DFT results

| compound | space group | system | functional | result |
|---|---|---|---|---|
| Ga2SbP | I-42d | temperature: 300 | r2SCAN+rVV10 | lattice thermal conductivity in its best direction at 300 K by the Boltzmann equation in r2SCAN 29.22 W/(m K); mean lattice thermal conductivity with one isotope of each element at 300 K by the Boltzmann equation in r2SCAN 29.07 W/(m K); share of the heat-carrying phonons' scattering that is by four-phonon collisions at 300 K by the Boltzmann equation in r2SCAN 13.1 %; free path beyond which half of the heat is carried at 300 K by the Boltzmann equation in r2SCAN 286.8 nm; lattice thermal conductivity along a at 300 K by the Boltzmann equation in r2SCAN 29.22 W/(m K); lattice thermal conductivity along b at 300 K by the Boltzmann equation in r2SCAN 29.22 W/(m K) |
| Sr2TiWO6 | Fm-3m | - | DFT-r2SCAN | least plasma energy over polarisations 4.58 eV; ratio of the second-greatest to the greatest of the three principal plasma energies 1; share of sunlight that a flat surface absorbs 39 %; transmittance of daylight through a film 200 nm thick 34 %; plasmonic quality −ε1/ε2 at 555 nm 0.00; reflectance at 555 nm 11 % |